| Formula | Symmetry | Case | Theory | Result |
|---|---|---|---|---|
| Cr5Ir | P4/mmm, No. 123 | - | GGA-PBEsol | N(E) within ~0.2 eV of E_F 1.038 states/eV per atom; spin polarization near the Fermi level 1.93 %; maximum local spin moment 0.143 Bohr magnetons |
| Ag8SF6 | R-3, No. 148 | - | HSE12s | calculated energy gap 1.25 eV |
| Sc3BiTe2 | Immm | - | GGA-PBEsol | volume 25.1 Å^3/atom |
| RhAl2 | I4/mmm, No. 139 | - | r2SCAN+SOC | N(E) within ~0.2 eV of E_F 0.274 states/eV per atom |
| Cs2MoBr5I | I4mm, No. 107 | -2.25% biaxial strain in the (001) plane | OFR2 | calculated energy gap 0.00 eV |
| Nb4Cr2IrRh | P4/mmm, No. 123 | - | WC | N(E) within ~0.2 eV of E_F 0.713 states/eV per atom |
| Li2MnCl4 | I-42m, No. 121 | spins up-up-down | revM06 | maximum local spin moment 4.556 Bohr magnetons; energy relative to the ferromagnetically initialized state 0.069 meV per Mn atom |
| Co3Ni3Ge2Si4 | Pm, No. 6 | +3.38% shear strain between [100] and [010] | r²SCAN | mean distance to the closest neighbouring atom 2.304 Å; distance from nickel to the closest atom in its first coordination shell 2.304 Å; maximum first-shell Ni–neighbour separation r_max 2.976 Å |